Calculated properties

compound & space group & theory & ideal switching field [MV/cm] \\
\hline
monoclinic Pb$_{2}$TiTcO$_{6}$ & #7 & a switching path (energies and Berry phases in r2SCAN) & 3.1 \\
orthorhombic Ag$_{2}$GeS$_{3}$ & #36 & a switching path (energies and Berry phases in r2SCAN) & 32.0 \\
orthorhombic TlTaWO$_{6}$ & #46 & a switching path (energies and Berry phases in r2SCAN) & 6.2 \\